Calculated properties

At the PBEsol ΔSCF on r²SCAN+rVV10 geometries level, a Cl atom (in Cl2HMoO; bonded to Mo; one of 2 alike) of reacted MoO2Cl2 (split into Cl2HMoO (with H from the slab, on Si) and O (on Si)) on 2×1-reconstructed Si(100) slab with both atoms of every dimer singly H-terminated (at a coverage of 0.85/nm²) (remark: its lab check passed, but had no case like this; other products may be lower; less sure, as electrons probably drifted into a level that the hole pulls down) shows a core-level Cl 2p3/2 binding energy (from the vacuum level of the adsorbate-free surface, calibrated to one measured line) of 203.71 eV.
According to rev-vdW-DF2, the CH3NC(CH3)NCH2 adsorbate on the Al/Sc-terminated Al3Sc(111) facet (remark: this method missed its lab check on binding energies) has a harmonic free energy of adsorption at 10 Pa (200 °C) of -1.63 eV, a harmonic free energy of adsorption at 10 Pa (300 °C) of -1.33 eV and a harmonic free energy of adsorption at 10 Pa (400 °C) of -1.04 eV.
At the transition-state theory on optB88-vdW//r²SCAN+rVV10 level, the reaction N-H* + HfI4 → N-HfI3* + HI at a full inhibitor layer of butanal (bound by butanal → C4H8O*; 0.9 per nm²) on amorphous Si3N4 with 4.3 NH2 and 4.3 NH per nm² (1.16 nm² cell, gas at 10 Pa) (remark: not checked against measurements; its edge-sharing tetrahedra may be unusually reactive; one patch of a glass that a learned potential made; the slab has a lower form; with estimated vibrations) shows a Arrhenius activation energy of the reaction from the adsorbed state (250 °C) of 0.49 eV, a log10 of the rate constant of the reaction from the adsorbed state in s⁻¹ (250 °C) of 8.4 and a log10 of the reaction probability per collision (250 °C) of 0.0.
At the RPBE on r²SCAN geometries level, dissolved Ag in NiAl (Pm-3m) (rich limits set by the pure elements or spontaneous vacancies, ignoring other compounds) (remark: the same calculation in r2SCAN missed its lab check) shows an equilibrium activation energy of diffusion by Al vacancies, from its most stable site (Ni-rich) of 2.52 eV and an equilibrium activation energy of diffusion by Al vacancies, from its most stable site (Al-rich) of 4.43 eV.
At the hybrid DFT (HSE06) level, O-vacancy defect near the interface of an amorphous Al2O3 film on amorphous InGaZn4O7 (6.4 Å from interface 1 in a-InGaZn4O7, coordinated by 1 Ga, 1 In and 2 Zn) (remark: one site in one model) shows a net spin moment (charge state +2) of 0.00 μB and a shortest distance across the vacancy, Zn-Zn (charge state +2) of 3.23 Å.
At the r²SCAN-D4//PBE0-D3(BJ) level, the gas-phase reaction IrF6 + H2 → IrHF5 + HF (remark: not checked against measurements) shows a reaction enthalpy at 298 K of 2.0 kJ/mol.
According to ωB97M-V//r²SCAN+rVV10, the reaction O-Hf(NEt2)3* → O-HfH(NEt2)2* + EtN=CHMe (β-hydride elimination; following O-H* + Hf(NEt2)4 → O-Hf(NEt2)3* + HNEt2; the grafted Hf is bonded to one O and one OH of the surface) on α-cristobalite SiO2(101) with 4.9 single silanols per nm² (1.63 nm² cell) (remark: not checked against measurements; other bonds change too) has a reaction energy (to the adsorbed products, before desorption) of 1.69 eV.
At the B2GP-PLYP-D3(BJ)//ωB97X-D3(BJ) level, the dissociative (e,2e) reaction of gas-phase SnOI2 leading to atomic O and rearranged SnI2⁺ (remark: not checked against measurements) shows a thermochemical threshold energy at 0 K of 11.21 eV.
At the rev-vdW-DF2//r²SCAN+rVV10 level, the reaction O-H* + Hf(MeCp)2Me(OMe) → O-Hf(MeCp)2Me* + MeOH (Hf(MeCp)2Me(OMe) = methoxo(methyl)bis(methylcyclopentadienyl)hafnium) on hydroxylated monoclinic ZrO2(-111), with 4.5 bridging OH per nm² (1.33 nm² cell) (remark: not checked against measurements) shows a reaction energy (from the separated reactants to the adsorbed products) of -1.40 eV, a reaction energy (from the separated reactants to the separated products) of -0.71 eV and a desorption energy of the gaseous product of 0.69 eV.
At the PBE0-D3(BJ)//ωB97X-D3(BJ) level, the gas-phase dissociation AlMeCl → AlCl + CH3 (remark: not checked against measurements) shows a bond dissociation energy at 0 K of 1.57 eV.
According to r²SCAN+rVV10, Ga(tBu)3 adsorbed on bare Cu(111) (intact molecule, surface coverage 0.67 nm^-2) has a shortest bond from adsorbate H to surface Cu of 2.06 Å, a largest change in C-H bond length on adsorption of 0.014 Å, a largest change in Ga-C bond length on adsorption of 0.013 Å and a largest change in C-C bond length on adsorption of -0.012 Å.
At the scalar-relativistic MP2 level, an isolated pair of neutral Ni and Hg atoms (lowest electronic state found, relative to the separate atoms) (remark: not checked against measurements) shows an interaction energy (0.8 Å apart) of 465.0 eV, an interaction energy (0.9 Å apart) of 284.2 eV, an interaction energy (1 Å apart) of 179.0 eV, an interaction energy (1.1 Å apart) of 114.5 eV, an interaction energy (1.2 Å apart) of 73.72 eV and an interaction energy (1.3 Å apart) of 47.21 eV.
At the LAK on r²SCAN geometries level, an O atom (bonded to 2 Ga and 1 Zn at 1.85 to 1.91 Å) in amorphous In-Ga-Zn oxide (In:Ga:Zn = 1:2:1) (defect-free, quenched sample 4) (remark: such values missed their lab check; a learned potential made the glass) shows a quadrupole coupling C_Q of ¹⁷O of 5.52 MHz.
At the PBEsol on HSE06 geometries level, a vacancy of Al next to a vacancy of O in θ-Al2O3 (C2/m) (charge 0, spin 1/2, on the Al site with 4 O at a mean 1.77 Å and the O site with 3 Al at a mean 1.83 Å, about Cs symmetry, nucleus: Al with 6 O at 1.85 to 2.04 Å, 1.89 Å from the atom with the most spin, mean of 2 alike) shows a quadrupole coupling eQVzz/h of ²⁷Al of 3.28 MHz and a net spin on the atom (in its Voronoi cell) of -0.004 electrons.
According to RPBE, a single chlorine adatom on the bare NiSi(010) surface indexed in the Pnma setting with b as the smallest lattice parameter (remark: not checked against measurements; probably depends on the cell's size; the thin slab distorts; the surface is metastable, as it has a lower form) has an adsorption energy from the free atom (negative if bound) of -3.340 eV.
According to hybrid DFT (HSE06), gadolinium- and gallium-doped Pca2_1 Hf0.5Zr0.5O2 with the two dopants on 6.25% and 6.25% of the cation sites respectively and 3.12% of the O sites vacant for charge compensation (zero stress, single Hf14Zr14Gd2Ga2O62 SQS, single domain, axis 1 ∥ long axis, axis 3 ∥ P (fluorite reference)) (remark: not checked against measurements) has a piezoelectric constant d33 of -2.4 pm/V, a piezoelectric constant d31 of -3.4 pm/V, a piezoelectric constant d32 of -1.5 pm/V, a piezoelectric constant d15 of -1.9 pm/V, a piezoelectric constant d24 of 6.9 pm/V and a piezoelectric constant d33,f of a clamped film (along c) of -3.67 pm/V.